Calculated properties

In experiments on CoPt (P4/mmm), the density is 15.7 g/cm³ (permanent-magnet alloy, 76.7 wt% Pt). L11 CoPt was studied in PBEsol, where its density ρ equals 16.16 g/cm³, its avg. NN distance rNN equals 2.621 Å, its cell length a equals 2.665 Å, its cell length c equals 12.73 Å and its d_min(Pt–any atom) equals 2.621 Å. Within PBEsol, MgHgSeTe in #156 is found to have a density ρ of 5.801 g/cm³, an avg. NN distance rNN of 2.650 Å, a cell length a of 4.446 Å, a cell length c of 7.214 Å and a mean distance d_avg of the 4 nearest atoms from the Mg site of 2.708 Å. Co4PtSi10 in #12 was studied in PBE, where its density ρ equals 5.862 g/cm³, its avg. NN distance rNN equals 2.317 Å, its cell length a equals 12.67 Å, its unit-cell parameter b equals 3.816 Å, its cell length c equals 9.417 Å and its interaxial angle β in the conventional cell equals 117.7 °. SnCuO2 in #129 was studied in rev-vdW-DF2, where its density ρ equals 5.448 g/cm³, its avg. NN distance rNN equals 2.105 Å, its cell length a equals 3.832 Å, its cell length c equals 8.892 Å and its mean distance d_avg of the 4 nearest atoms from the Cu site equals 1.964 Å. In the lab, ZnS (P63mc) shows a = 3.82, c = 12.48 Å (4H). In the lab, ZnS (hexagonal, P63mc) shows a density of 3980 kg/m³ (298 K). Within r²SCAN, 4H-ZnS is found to have a density ρ of 4.136 g/cm³, an avg. NN distance rNN of 2.333 Å, a cell length a of 3.808 Å, a cell length c of 12.46 Å and a d_min(Zn–any atom) of 2.332 Å. Within PBEsol, RuAg3 in Cmmm is found to have a density ρ of 11.11 g/cm³, an avg. NN distance rNN of 2.725 Å, a cell length a of 2.827 Å, a unit-cell parameter b of 4.660 Å, a cell length c of 9.636 Å and a mean distance d_avg of the 14 nearest atoms from the Ru site of 2.922 Å. Cu2NiSe3 in #187 was studied in PBE, where its density ρ equals 5.871 g/cm³, its avg. NN distance rNN equals 2.364 Å, its cell length a equals 3.987 Å, its cell length c equals 17.37 Å and its mean distance d_avg of the 4 nearest atoms from the Ni site equals 2.389 Å. Within PBE, Ba2PbSn3O9 in #123 is found to have a density ρ of 7.579 g/cm³ and a cell length a of 4.156 Å. Within PBE, LuGa2AlO6 in #8 (at a pressure of 3 GPa) is found to have a density ρ of 6.177 g/cm³, an avg. NN distance rNN of 1.879 Å and a mean distance d_avg of the 4 nearest atoms from the Lu site of 2.192 Å. TiSnSe2Te2 in #6 was studied in PBE+D3(BJ), where its density ρ equals 6.017 g/cm³, its avg. NN distance rNN equals 2.656 Å, its cell length a equals 6.329 Å, its unit-cell parameter b equals 3.704 Å, its cell length c equals 6.830 Å and its interaxial angle β in the conventional cell equals 91.92 °. Within PBE, CsAgH4SO5 in Cm is found to have a density ρ of 3.274 g/cm³, an avg. NN distance rNN of 1.475 Å, a cell length a of 12.73 Å, a unit-cell parameter b of 6.073 Å, a cell length c of 4.897 Å and an interaxial angle β in the conventional cell of 107.0 °. Within PBE, B3As2Sb in #8 is found to have a density ρ of 5.458 g/cm³, an avg. NN distance rNN of 2.111 Å, a cell length a of 6.096 Å, a unit-cell parameter b of 10.56 Å, a cell length c of 6.096 Å and an interaxial angle β in the conventional cell of 109.4 °. Within PBEsol, Hf2GeSiO8 in #119 is found to have a density ρ of 7.300 g/cm³, an avg. NN distance rNN of 1.759 Å, a cell length a of 6.610 Å, a cell length c of 6.098 Å and a mean distance d_avg of the 4 nearest atoms from the Ge site of 1.739 Å. Within PBE+D3(BJ), Al2TeSe in #160 is found to have a density ρ of 3.942 g/cm³, an avg. NN distance rNN of 2.549 Å, a cell length a of 3.902 Å and a mean distance d_avg of the 4 nearest atoms from the Al site of 2.565 Å. Within rev-vdW-DF2, SnCd2SeTe2 in #156 is found to have a density ρ of 6.783 g/cm³, an avg. NN distance rNN of 2.984 Å, a cell length a of 4.291 Å, a cell length c of 10.41 Å and a first-shell ⟨d⟩ at the Cd site of 2.986 Å. Experimentally, Na2O (Fm-3m) has a density of 2.395 g/cm³. Na2O in #194 was studied in PBE, where its density ρ equals 2.505 g/cm³, its avg. NN distance rNN equals 2.417 Å, its cell length a equals 3.907 Å, its cell length c equals 6.215 Å and its mean distance d_avg of the 3 nearest atoms from the O site equals 2.256 Å.